Within r2SCAN+rVV10, Y4C5 (space group Pbam) (partner: MgO(001), face: (0 0 1)) is found to have a work of adhesion Wad on MgO(001) (r2SCAN+rVV10) of 0.93 J m⁻² and a r2SCAN+rVV10 wetting ratio with MgO(001) of 0.26.

Within r2SCAN+rVV10, TaAu (space group P4/mmm, No. 123) is found to have a work of adhesion Wad on MgO(001) (r2SCAN+rVV10) of 3.17 J m⁻².

Within r2SCAN+rVV10, CuSn2Sb3 (space group Cc) is found to have a work of adhesion Wad on MgO(001) (r2SCAN+rVV10) of 0.33 J m⁻².

Co3Ir2 (space group C2/m, No. 12) was studied in r2SCAN+rVV10, where its work of adhesion Wad on MgO(001) (r2SCAN+rVV10) equals 1.29 J m⁻², its excess energy per unit area of the interface with MgO(001) (r²SCAN with rVV10 nonlocal correlation) equals 2.51 J m⁻² and its r2SCAN+rVV10 wetting ratio with MgO(001) equals 0.25.

TiTe5 (space group Cmcm) was studied in r2SCAN+rVV10, where its work of adhesion Wad on MgO(001) (r2SCAN+rVV10) equals 0.22 J m⁻².

Within r2SCAN+rVV10, α-Ta2C (space group P-3m1, No. 164) (partner: MgO(001), face: (0 0 1)) is found to have a work of adhesion Wad on MgO(001) (r2SCAN+rVV10) of 0.97 J m⁻².

Within r2SCAN+rVV10, NiPd2 (space group I4/mmm, No. 139) is found to have a work of adhesion Wad on MgO(001) (r2SCAN+rVV10) of 1.10 J m⁻².

Within r2SCAN+rVV10, L12 HfAl3 is found to have a work of adhesion Wad on MgO(001) (r2SCAN+rVV10) of 1.51 J m⁻².

Within r2SCAN+rVV10, body-centered cubic La (partner: MgO(001), face: (0 0 1)) is found to have a work of adhesion Wad on MgO(001) (r2SCAN+rVV10) of 0.64 J m⁻², a r2SCAN+rVV10 wetting ratio with MgO(001) of 0.41 and an excess energy per unit area of the interface with MgO(001) (r²SCAN with rVV10 nonlocal correlation) of 1.41 J m⁻².

Co3Ni (space group Pm-3m, No. 221) (partner: MgO(001), face: (1 0 0)) was studied in r2SCAN+rVV10, where its work of adhesion Wad on MgO(001) (r2SCAN+rVV10) equals 0.96 J m⁻².

Ti2TaC2 (space group C2/c) (partner: MgO(001), face: (1 0 -1)) was studied in r2SCAN+rVV10, where its work of adhesion Wad on MgO(001) (r2SCAN+rVV10) equals 2.30 J m⁻².

Within r2SCAN+rVV10, HfTaAlC (space group P-6m2, No. 187) is found to have a work of adhesion Wad on MgO(001) (r2SCAN+rVV10) of 1.16 J m⁻² and a r2SCAN+rVV10 wetting ratio with MgO(001) of 0.25.

Cd2Sn2Sb3N (space group C2, No. 5) was studied in r2SCAN+rVV10, where its work of adhesion Wad on MgO(001) (r2SCAN+rVV10) equals 0.31 J m⁻².

ZrNbGa6 (space group P4/mmm, No. 123) was studied in r2SCAN+rVV10, where its work of adhesion Wad on MgO(001) (r2SCAN+rVV10) equals 0.71 J m⁻², its excess energy per unit area of the interface with MgO(001) (r²SCAN with rVV10 nonlocal correlation) equals 2.18 J m⁻² and its r2SCAN+rVV10 wetting ratio with MgO(001) equals 0.22.

Within r2SCAN+rVV10, BiTe (space group P-3m1) is found to have a work of adhesion Wad on MgO(001) (r2SCAN+rVV10) of 0.31 J m⁻² and an excess energy per unit area of the interface with MgO(001) (r²SCAN with rVV10 nonlocal correlation) of 1.11 J m⁻².

Within r2SCAN+rVV10, Hf2C (space group P4_2/mnm, No. 136) is found to have a work of adhesion Wad on MgO(001) (r2SCAN+rVV10) of 0.98 J m⁻² and a r2SCAN+rVV10 wetting ratio with MgO(001) of 0.21.

Within r2SCAN+rVV10, B1 YBi (partner: MgO(001)) is found to have a work of adhesion Wad on MgO(001) (r2SCAN+rVV10) of 0.64 J m⁻².

Within r2SCAN+rVV10, TiMoAl6 (space group P4/mmm, No. 123) is found to have a work of adhesion Wad on MgO(001) (r2SCAN+rVV10) of 0.74 J m⁻² and a r2SCAN+rVV10 wetting ratio with MgO(001) of 0.19.

CsCl-type HfCo (partner: MgO(001), face: (0 0 1)) was studied in r2SCAN+rVV10, where its work of adhesion Wad on MgO(001) (r2SCAN+rVV10) equals 2.35 J m⁻².

Th3Ge2 (space group P4/mbm, No. 127) was studied in r2SCAN+rVV10, where its work of adhesion Wad on MgO(001) (r2SCAN+rVV10) equals 0.80 J m⁻².

Within r2SCAN+rVV10, HfTaAl6 (space group P4/mmm, No. 123) is found to have a work of adhesion Wad on MgO(001) (r2SCAN+rVV10) of 0.75 J m⁻², an excess energy per unit area of the interface with MgO(001) (r²SCAN with rVV10 nonlocal correlation) of 2.45 J m⁻² and a r2SCAN+rVV10 wetting ratio with MgO(001) of 0.19.

La2GeAs (space group Cmcm, No. 63) was studied in r2SCAN+rVV10, where its work of adhesion Wad on MgO(001) (r2SCAN+rVV10) equals 0.63 J m⁻².

Hf5Ge3 (space group P6_3/mcm, No. 193) was studied in r2SCAN+rVV10, where its work of adhesion Wad on MgO(001) (r2SCAN+rVV10) equals 0.97 J m⁻².

Within r2SCAN+rVV10, Sc5MoN6 (space group C2/m) is found to have a work of adhesion Wad on MgO(001) (r2SCAN+rVV10) of 0.74 J m⁻², an excess energy per unit area of the interface with MgO(001) (r²SCAN with rVV10 nonlocal correlation) of 2.94 J m⁻² and a r2SCAN+rVV10 wetting ratio with MgO(001) of 0.15.